| Crystal | Symmetry | Case | Functional | Remark | Calculated band gap Eg [eV] |
|---|---|---|---|---|---|
| RhNiCuZn(110) surface | F-43m | 4.1 Å slab | HSE06 | - | 0.00 |
| Pt3Zn2 | R-3m | (0001) surface, 10.6 Å film | HSE06 | - | 0.00 |
| Hg4Se3S | Pm | - | LDA | - | 0.78 |
| TaNiCu(11-20) surface | P-6m2 | 4.1 Å slab | r2SCAN | - | 0.00 |
| TaRu2In(110) surface | P4/mmm | 6.7 Å slab | r2SCAN+rVV10 | - | 0.00 |
| Rb2Te5 | C2/m | (110) surface, 13.5 Å film | HSE06 | - | 1.46 |
| Y3NiCu2Al3(10-10) surface | P-62m | 6.0 Å slab | HSEsol | - | 0.00 |
| Co8Li3ZnGe4 | I4/mmm | - | BEEF-vdW | - | 0.00 |
| YbAuSb | - | (10-10)-oriented slab, around 8 angstroms thick, outermost gold swapped out for silver | LDA | 4f levels left out | 0.00 |
| Ir2CoPt | P4mm | - | HSE06 | - | 0.00 |
| Zr3S5Te | P31m | sheet, 2 layers | HISS | - | 1.80 |
| Sc5RuAl4 | P4/mmm | - | LDA | - | 0.00 |